First-principles data

Ba3Ga4O9 (P-1, no. 2) by an estimate of the branch point (r²SCAN) -> branch-point energy relative to the valence band maximum 2.71 eV